Computed values

Formula, Symmetry, System, Functional, Remark, Result
Cu2ThO4, I4_1/a, -, r2SCAN+U, -, volume 12 A^3/atom
Sc2VON2, P2_1/m, no spin, r²SCAN, -, volume 10 A^3/atom
Ta6NbBi, Pmm2, -, r²SCAN, -, B0 189 GPa
CaTiVCoCu, R-3m, -, r²SCAN, the magnetic order is undecided, total magnetic moment per atom 0.0 μ_B/atom
Fe2TaSn, Fm-3m, -, r²SCAN, -, maximum on-site magnetic moment 1.92 Bohr magnetons; μ_0M_s 0.00 T; magnitude of the spin polarisation of the Fermi-level density of states 0.00 %; magnetic energy difference ΔE = E_other − EFM (lowest-energy other order) -167.4 meV per magnetic atom
Er4MgMn, F-43m, (111) surface plane, r²SCAN, -, specific surface energy 1.0 J/m²
BaCoInO4, P-1, -, r2SCAN+U, -, volume 13 A^3/atom
Ag4MnO3S, Pm, -, r2SCAN+rVV10, -, total magnetic moment per atom 0.0 μ_B/atom
OsSbSe, Pbca, -, G0W0 from r2SCAN (with r2SCAN's spin-orbit coupling added), -, "calculated direct bandgap Eg,dir (G0W0 with SOC) 1.15 eV; calculated difference between the direct and fundamental band gaps (G0W0+SOC) 0.00 eV"
HfAlC, P-1, -, r²SCAN, -, ΔHf -0.7 eV/atom
VNi3P3, P6_3/mcm, -, r2SCAN+rVV10, -, calculated density 5.67 g/cc; decomposition energy (negative if stable) 217 meV per atom; cohesive energy 4.76 eV/atom; density of states at the Fermi level 0.51 per eV per atom
Bi2AlO5, P1, -, r2SCAN+rVV10, -, calculated minimum direct energy gap 0.99 eV
FeInIrS5, P2/m, -, r2SCAN+rVV10, -, maximum on-site magnetic moment 3.40 Bohr magnetons; μ_0M_s 0.00 T; magnetic energy difference ΔE = E_other − EFM (lowest-energy other order) -273 meV per magnetic atom
Mn3Si2O9, Cm, -, r2SCAN+U+rVV10, -, B0 58 GPa
Mg2SiO4, Cmc21, (131) surface, r²SCAN, -, specific surface energy 0.9 J/m²
Na2Ti5Se8, Cm, -, r²SCAN, the magnetic order is undecided, maximum on-site magnetic moment 1.39 Bohr magnetons; μ_0M_s 0.08 T; magnitude of the spin polarisation of the Fermi-level density of states 16 %; magnetic energy difference ΔE = E_other − EFM (lowest-energy other order) -20 meV per magnetic atom